Calculated properties

crystal & space group & functional & calculated band gap [eV] & experiment \\
\hline
As$_2$B$_3$Sb & I$\bar{4}$m2 & hybrid DFT (HSE06) & 1.49 & - \\
LiTiNO & Pmmn & LDA+U & 1.42 & - \\
Ba$_3$SSe$_2$ & Immm & evGW0@r²SCAN & 3.41 & - \\
Ga$_2$Te$_3$ & Cc & DD-RSH-CAM & 1.44 & Ga2Te3 (sphalerite type, F-43m): band gap 1.1 eV \\